Compound  Space group  System  experiment  Method  Remark  Result
trigonal Nb₂Ta₂S₃Te₃Se₂  P3m1  -  -  rVV10  -  heat of formation -0.71 eV/atom
trigonal CaAl₂PbSi  P3m1  -  -  r²SCAN  -  electronic DOS in a window of about ±0.4 eV centered on the Fermi energy 0.217 states/eV per atom
monoclinic Nb₂TiCN₂  Pm  -  -  GGA-PBEsol  -  electronic DOS in a window of about ±0.4 eV centered on the Fermi energy 0.447 states/eV per atom
Co3Pd  Imm2  -  -  GGA-PBEsol  -  heat of formation 0.08 eV/atom
monoclinic NbWS₂Se₂  Pm  (1+1) SL  -  LDA  doubtful: it includes the strain energy of another functional's geometry  heat of formation -0.92 eV/atom
monoclinic Ba₂Cd₂BiAsF₂  P2₁/m  (2+2) SL  -  PET-MAD-S 1.6 (machine-learned potential)  -  heat of formation -2.03 eV/atom
silver indium telluride chalcopyrite  -  -  -  GGA-PBE  doubtful: the gap is so narrow that the bands may be inverted  hole conductivity effective mass (directional harmonic mean) 0.075 m₀
AgCuIn2S4  I-4  -  -  HSE  -  computed E_gap 1.17 eV
SnSiCS  -  nanosheet  -  LAK  doubtful  VBM depth below vacuum 4.20 eV
niobium diselenide  -  nanosheet, bilayer, parallel stacking, Se over Se  -  PBE+D3(BJ)  -  work function Φ 5.55 eV
GeSb₂S₄  -  nanosheet  -  HSE  -  computed E_gap 0.47 eV
MoWSi2C4  P3m1  1 + 1 superlattice  -  PET-OMat-S (machine-learned potential)  -  mean atomic volume 11.7 Å³/atom
orthorhombic CdMgZn₂Se₂S₂  Cmm2  (1+1) SL  -  PET-MAD-S 1.6 (machine-learned potential)  -  Hill-averaged shear modulus G_H 23.63 GPa; aggregate Young's modulus Y (VRH) 62.66 GPa; frequency of the highest optical mode at Γ in the computed cell 337.3 cm^-1; Poisson's ratio (Hill) 0.326; polycrystalline longitudinal sound velocity 4.582 km s⁻¹; speed of sound (shear waves, polycrystal) 2.328 km s⁻¹
LiCuClBr  Pm  1 + 1 superlattice  -  rSCAN  doubtful  hole conductivity effective mass (directional harmonic mean) 1.257 m₀
indium sulfide  -  nanosheet, bilayer, one layer rotated by 180°, S directly above In  -  PBE+D3(BJ)  -  interlayer binding energy E_b of the two sheets 0.329 J m-2
trigonal ordered In₀.₅Ga₀.₅Sb  P3m1  (4+4) SL  -  PET-OMat-S (machine-learned potential)  -  heat of formation -0.10 eV/atom
monoclinic ordered Zr₀.₅Ti₀.₅N  C2/m  -  -  r²SCAN  doubtful  heat of formation -1.93 eV/atom
SnGe3TeSe2S  Pm  3 + 3 superlattice  -  rev-vdW-DF2  -  mean interatomic distance between sulfur and its 3 nearest neighbouring atoms 2.570 Å; mean interatomic distance between tellurium and its 3 nearest neighbouring atoms 2.808 Å
tetragonal strontium titanate  P4mm  -  SrTiO3 (phase not stated): electron mass 5.1 m_e (7.5e+19 carriers per cm³, 4.2 K, density-of-states, all ellipsoids, n-type hydrogen-reduced, magnetic susceptibility)  GGA-PBE  -  m_e* 0.61 m₀
tetragonal FePt₂Ni  P4/mmm  -  -  GGA-PBEsol  -  electronic DOS in a window of about ±0.4 eV centered on the Fermi energy 0.926 states/eV per atom; spin polarisation in the vicinity of the Fermi level -46.78 %; largest local magnetic moment (spin contribution) 3.232 Bohr magnetons
CsCl-type rubidium bromide  -  -  -  r2SCAN+SOC  -  m_e* 0.33 m₀
tetragonal CuNiMnIn  P4/nmm  (1+1) SL  -  revPBE  -  electronic DOS in a window of about ±0.4 eV centered on the Fermi energy 0.550 states/eV per atom; spin polarisation in the vicinity of the Fermi level -28.73 %; largest local magnetic moment (spin contribution) 3.437 Bohr magnetons
tetragonal In₂AlGaP₄  P4̄m2  (1+1) SL  -  GGA-PBE  -  mean atomic volume 23.6 Å³/atom
monoclinic Sc₂In₂AlGaN₆  Cm  (2+2) SL  -  PET-OMat-S (machine-learned potential)  -  heat of formation -0.86 eV/atom
orthorhombic Sc₂TaNbO₈  Cmmm  (2+2) SL  -  GGA-PBE  -  mean atomic volume 12.2 Å³/atom
CdInAlS₄  -  nanosheet, 180°-twisted bilayer, S-on-S stacking  -  LDA  doubtful  electron affinity (EA) 4.41 eV
trigonal ordered PbGe₀.₅Sn₀.₅  P3m1  -  -  GGA-PBE  -  mean atomic volume 36.7 Å³/atom
orthorhombic Ca₂SrMgSi₂  Pmc2₁  (1+1) SL  -  LDA  doubtful: the gap is so narrow that the bands may be inverted  hole conductivity effective mass (directional harmonic mean) 0.298 m₀
InSe  -  sheet, two layers, turned 180°, Se over Se  -  PBE+D4  -  interlayer binding energy E_b of the two sheets 0.182 J m-2
MnBi₂Te₄  -  nanosheet, bilayer, parallel stacking, Te over Te  -  vdW-DF-cx  -  magnetization M 0.71 μB per atom
orthorhombic ordered PdGe₀.₅Si₀.₅  Pmn2₁  -  -  revPBE  doubtful: it includes the strain energy of another functional's geometry  heat of formation -0.46 eV/atom
tungsten disulfide  -  nanosheet  -  PBE+D3(BJ)  -  VBM depth below vacuum 5.69 eV